crystal; space group; case; method; remark; electron affinity (EA) [eV]
magnesium copper arsenide (MgCuAs); P3m1, No. 156; (11-20) slab, 8.2 Å film; r2SCAN; -; 3.78
LaBrI2; P21/m; (001) surface, 15.0 Å film; r2SCAN; -; 3.98
magnesium silver indium selenide (MgAgInSe3); Cm, No. 8; (010) slab, 6.4 Å film; TASK; -; 3.42
Bi1 F1 S1; -; O at the S position in a sheet, 25% O; WC; doubtful; 5.28
ordered Hg0.5Zn0.5Te; Pmn21, No. 31; (100) slab, 8.9 Å film; mBEEF; -; 4.17
silver cadmium aluminum selenide (AgCd2AlSe4); I-42m, No. 121; (100) slab, 15.0 Å film; HISS; -; 4.79
Cd2 Rb2 S1 Se2; C2/m, No. 12; (110) slab, 12.2 Å film; LDA; -; 2.73
disodium peroxide; Cmce, No. 64; (110) slab, 8.6 Å film; PBEsol; -; 1.25
I1 Na2 O6 Sc1; R-3, No. 148; (11-20) slab, 8.2 Å film; LDA; -; 5.83
Cd1 S3 Se2 Zn4; I-4m2, No. 119; (100) slab, 7.8 Å film; PBEsol; -; 3.90
Ag2 Ge1 Hg1 S1 Se3; Cm, No. 8; (010) slab, 4.1 Å film; WC; -; 3.70
francium lithium arsenide (FrLi2As); Pmmn, No. 59; (010) slab, 7.0 Å film; PBEsol; -; 2.13